Calculated properties

compound, space group, system, method, remark, result
CsTlCl3, Fm-3m, -, PET-OMat-S (machine-learned potential), -, mean atomic volume 36.4 Å3/atom
calcite-type NiCO₃, -, "Au(Ni) defect, sublattice concentration 1/8", PBEsol, -, M_tot per cell 1.002 μ_B; largest local magnetic moment (spin contribution) 1.520 μ_B
PtNiGe2, Pmc21, "(010) surface, 12.1 Å film", PET-OMat-S (machine-learned potential), -, surface energy 1.44 J/m2
diamond (C), -, "(110) facet, 13.8 Å film with H-terminated surfaces", PBEsol, -, electron affinity 0.96 eV
GeSi₃O₈, C2/m, "F(O) defect (site 1 of 3), 12.5% F-doped", PBE, -, "unit-cell parameter a 8.785 Å; lattice parameter b 5.608 Å; lattice constant c 4.450 Å; ⟨dNN⟩ (dopant site, 3-fold coordination) 1.990 Å; lattice volume change on a per-atom basis 8.121 %"
HfSn₂GeN₄, Cm, -, PBEsol, -, ⟨ε∞⟩ 9.842; directionally averaged long-wavelength refractive index 3.137
PdCo₂Mn, P4mm, -, revPBE, -, magnetic moment 1.84 μB per atom
Hf₃CN₂, P3̄m1, "O(N) defect, sublattice concentration 1/8", r2SCAN, -, substitutional energy -1.07 eV
BiSbTe₃, Cm, -, PBE+D3(BJ), -, unit-cell parameter a 7.498 Å; lattice parameter b 4.327 Å; lattice constant c 10.34 Å; crystallographic density Dx 7.277 g/cm³; avg. NN distance rNN 3.061 Å; average nearest-neighbor distance around Te (CN = 3) 3.079 Å
CuSe, Pmmn, "2D sheet, 1L", PBE+D3, doubtful: it includes the strain energy of another functional's geometry, ΔHf 0.06 eV atom⁻¹
K₃CsSe₅S, P1, -, PET-OMAD-S+D3(BJ) (machine-learned potential), -, ΔHf -0.87 eV atom⁻¹
CuSnO₂, -, "Sb(Cu) defect in a sheet, 11.1% Sb-doped", LDA, doubtful, workfunction 5.11 eV